Calculated properties

HSE gives a neutral Sr vacancy in SrTa3O6 [R3m] (50-atom cell, from the pure elements) (remark: doubtful: it includes the strain energy of another functional's geometry) a formation energy of -3.6 eV.